| Crystal | Case | Theory | Remark | Result |
|---|---|---|---|---|
| CCHCHCHCO(a) → CHCHCHC(a) + CO(a) on the iridium (100) surface | - | harmonic transition-state theory on RPBE//rev-vdW-DF2 | - | 200 °C forward rate constant, log10(k/s⁻¹) 11.0; 300 °C forward rate constant, log10(k/s⁻¹) 11.3; 400 °C forward rate constant, log10(k/s⁻¹) 11.6; lg(k_rev/s⁻¹) at 300 °C, site-normalised, unit coverages 0.3 |
| surface reaction CH3OH_ads → CH3O_ads + H_ads on Ru(0001) with 5.9 × 10¹⁴ cm⁻² of preadsorbed C2H5 | cell cross-section 1.02 nm^2 | harmonic transition-state theory on optB88-vdW//rev-vdW-DF2 | the same calculation in rev-vdW-DF2 missed its lab check on clean surfaces' barriers | 200 °C forward rate constant, log10(k/s⁻¹) 4.2; 300 °C forward rate constant, log10(k/s⁻¹) 5.5; 400 °C forward rate constant, log10(k/s⁻¹) 6.4; lg(k_rev/s⁻¹) at 300 °C, site-normalised, unit coverages 3.9; common logarithm of the reaction probability per surface collision from the gas phase at 300 °C, layer blocking not included -6.8 |
| reaction AlH3(N(CH3)3)* → AlH2(N(CH3)3)* + H* on Mo(110) precovered with 2.3 acac per nm² | 1.75 nm² cell, acac: acetylacetonate | harmonic transition-state theory on r2SCAN+rVV10//rev-vdW-DF2 | the same calculation in rev-vdW-DF2 missed its lab check on clean surfaces' barriers; it may split as it lands; the layer has a lower arrangement that the search missed; may be too fast, as any rise to the separated fragments isn't counted | 200 °C forward rate constant, log10(k/s⁻¹) 13.0; 300 °C forward rate constant, log10(k/s⁻¹) 13.1; 400 °C forward rate constant, log10(k/s⁻¹) 13.1 |
| reaction Rh(C2H4)2(acac)* → Rh(C2H4)(acac)* + C2H4* on Rh(111) precovered with 5.1 C2H5 per nm² | 1.57 nm² cell, acac: acetylacetonate | harmonic transition-state theory on RPBE//rev-vdW-DF2 | the barrier may be too high, as the path starts above the reactants' lowest state; no saddle, and the path may rise further; may be too fast, as any rise to the separated fragments isn't counted; the reactant is unbound in this method, so this means little | 200 °C forward rate constant, log10(k/s⁻¹) -15.4; 300 °C forward rate constant, log10(k/s⁻¹) -10.6; 400 °C forward rate constant, log10(k/s⁻¹) -7.2 |